First-principles data

| Crystal | System | Functional | Remark | Result |
|---|---|---|---|---|
| free-standing (001) slab of polar orthorhombic (Pca21) ZrO₂ with 6 cation layers | biaxially strained by -3%, bare surfaces, polar axis [001], surface polarity assigned as cut | r2SCAN+rVV10 | not checked against measurements; the film left that phase as it relaxed, and what it became depends on the search | separation of cation layers 1 and 2 (layer 1 at the face with positive polarization charge) 2.671 Å; separation of cation layers 2 and 3 (layer 1 at the face with positive polarization charge) 2.648 Å; separation of cation layers 3 and 4 (layer 1 at the face with positive polarization charge) 2.639 Å; separation of cation layers 4 and 5 (layer 1 at the face with positive polarization charge) 2.647 Å; separation of cation layers 5 and 6 (layer 1 at the face with positive polarization charge) 2.671 Å |
| free-standing (010) slab of polar orthorhombic (Pca21) HfO₂ with 6 cation layers | polar axis [001], NH₃-covered surfaces (2 NH₃/26 Å² each) | r2SCAN+rVV10 | not checked against measurements | mean interplanar spacing of cation planes 1 and 2 over both film surfaces, indexed from each surface inwards 2.287 Å; mean interplanar spacing of cation planes 2 and 3 over both film surfaces, indexed from each surface inwards 2.689 Å; mean interplanar spacing of cation planes 3 and 4 over both film surfaces, indexed from each surface inwards 2.319 Å |
| freestanding (211)-oriented antipolar Pbca Hf₀.₅Zr₀.₅O₂ thin film with a thickness of 2 cation layers | 10.0 x 5.2 x 5.1 Å reference cell for hkl, interleaved Hf and Zr planes, uncovered surfaces | r2SCAN+rVV10 | not checked against measurements; it may have no barrier to the lower form; only metastable | cation sublattice layer spacing L1–L2 (L1 at the face with the higher vacuum level E_vac) 2.960 Å |